Q: What does r²SCAN+rVV10 give for Fe2Ba4S4I5 (space group I4/m)?
A: The energy above the convex hull is 0.0 meV per atom, the cohesive energy of the solid is 4.34 eV atom⁻¹, the ρ_calc is 4.86 g/cm3 and the ΔHf (incl. SOC) is -1.772 eV atom⁻¹.

Task: estimate the r2SCAN meta-GGA result for PdRu2V (space group P4/mmm).
Answer: orbital-resolved DOS at EF for V 3d (eV⁻¹ per V atom) 0.72, orbital-resolved DOS at EF for Ru 4d (eV⁻¹ per Ru atom) 0.97 and orbital-resolved DOS at EF for Pd 4d (eV⁻¹ per Pd atom) 0.24

Task: estimate the r²SCAN+rVV10 result for C7H6FNO (space group P21/c).
Answer: mean C Bader volume 9.9 Å^3, mean H Bader volume 5.1 Å^3, mean O Bader volume 17.5 Å^3, mean N Bader volume 17.4 Å^3 and mean F Bader volume 16.7 Å^3

Task: estimate the r²SCAN+U result for NiMgF4 (space group Cmmm).
Answer: magnetization M 0.0 Bohr magnetons per atom

Task: estimate the r²SCAN+rVV10 result for La5BaSb6 (space group C2/m).
Answer: shear modulus μ 23.7 GPa, Young's modulus (Y) 61.6 GPa, Poisson's ratio 0.30, ρ_calc 6.00 g/cm3, bulk modulus under hydrostatic loading 51.5 GPa and elastic anisotropy (universal index) 2.6

Task: estimate the r2SCAN meta-GGA result for NaKB12H12 (space group P1).
Answer: r2SCAN-calculated gap in the absence of spin-orbit effects 5.78 eV

Task: estimate the r2SCAN meta-GGA result for Li3Pm2SmS6 (space group C2/m).
Answer: formation energy -2.1 eV atom⁻¹

Task: estimate the r2SCAN meta-GGA result for CdBa2F6 (space group Immm).
Answer: computed min. direct gap 5.49 eV

Q: What does r2SCAN meta-GGA give for Zr2InBa3O9 (space group P-3m1)?
A: The formation energy is -3.1 eV atom⁻¹.

Q: What does r²SCAN+rVV10 give for Pt3Cs2S4 (space group Fmmm)?
A: The B/G ratio is 2.45, the P-wave velocity VP is 2.68 km/s, the shear-wave speed cs is 1.38 km/s, the average sound velocity is 1.54 km/s, the Debye temperature is 154 K and the amorphous limit of the lattice thermal conductivity is 0.34 W/(m K).

Task: estimate the r2SCAN meta-GGA result for Ba3Bi2ZnO9 (space group P-3m1).
Answer: mean Ba Bader volume 22.6 Å^3, mean Bi Bader volume 12.2 Å^3, mean Zn Bader volume 8.5 Å^3 and mean O Bader volume 13.5 Å^3

Q: What does r2SCAN meta-GGA give for AlCo2Zr2 (space group P4/mbm)?
A: The magnetization M is 0.0 Bohr magnetons per atom.